formula, space group, case, observed, method, result
ceria (CeO2), Fm-3m, -0.5% biaxial strain in the (001) plane, unstrained CeO2 (Fm-3m): density = 7.2 g/cm³ (theoretical density), DFT-PBEsol, calculated density 7.320 g/cc; ⟨dNN⟩ 2.332 Å; d_min(O–first shell) 2.332 Å; d_max from O to its first coordination shell 2.332 Å; strain component in the direction normal to (001) 0.312 %
CoNiSi4, "P4/mmm, no. 123", -, -, DFT-PBEsol, calculated density 5.035 g/cc; ⟨dNN⟩ 2.300 Å; unit-cell parameter a 3.765 Å; unit-cell parameter c 5.350 Å; mean distance between the nickel site and the 8 closest atoms 2.323 Å
MgGeO3, "P4mm, no. 99", -, "MgGeO3 (ilmenite, R-3): density = 4.97 g/cm³", PBE+D3(BJ), calculated density 4.221 g/cc; ⟨dNN⟩ 1.866 Å; unit-cell parameter a 3.493 Å; unit-cell parameter c 4.672 Å; mean distance between the germanium site and the 5 closest atoms 1.854 Å
Sc2IrCoO6, P4mm, -, -, rev-vdW-DF2, calculated density 6.279 g/cc; ⟨dNN⟩ 1.979 Å; unit-cell parameter a 3.739 Å; unit-cell parameter c 8.269 Å; mean distance between the scandium site and the 4 closest atoms 2.185 Å